Computed values

formula  case  functional  remark  result
C_i at the bcc Mo Σ33 (-2 -13 5)/(-3 -3 2) asymmetric boundary (33.6°)  site ranked 72 of 76 from the most stable by a learned potential, 0.72 solute atoms per nm²  PBEsol + Landauer transport  the same calculation in r2SCAN missed its lab check on pure metals' clean boundaries  solute-induced increase in specific grain boundary resistance 0.023 fΩ m²; AR 0.836 fΩ m²; average reflection probability R for electrons incident from the (-2 -13 5) grain 51.6 %; average reflection probability R for electrons incident from the (-3 -3 2) grain 50.8 %; Landauer conductance per unit cross-sectional area 0.6122 ×10¹⁵ S/m²
interstitial H at the asymmetric 70° grain boundary (10 -6 -4 1)/(8 -6 -2 -9) in hcp Ru  site ranked 2 of 112 from the most stable by a learned potential, 0.99 solute atoms per nm²  LAK + Landauer transport  the same calculation in r2SCAN missed its lab check on pure metals' clean boundaries  solute-induced increase in specific grain boundary resistance 0 fΩ m²; AR 0.765 fΩ m²; average reflection probability R for electrons incident from the (10 -6 -4 1) grain 51.8 %; average reflection probability R for electrons incident from the (8 -6 -2 -9) grain 57.6 %; Landauer conductance per unit cross-sectional area 0.7151 ×10¹⁵ S/m²
Mn at the Σ11 (332)[1-10] symmetric tilt grain boundary in fcc Cu  substituting for Cu, 3.34 solute atoms per nm²  r2SCAN + Landauer transport  this method missed its lab check on pure metals' clean boundaries; the functionals differ widely on the added resistance; what a magnetic solute adds depends strongly on the functional; may not be converged  solute-induced increase in specific grain boundary resistance 0.054 fΩ m²; AR 0.237 fΩ m²; ⟨R⟩, average electron reflection probability 21.0 %; Landauer conductance per unit cross-sectional area 0.8867 ×10¹⁵ S/m²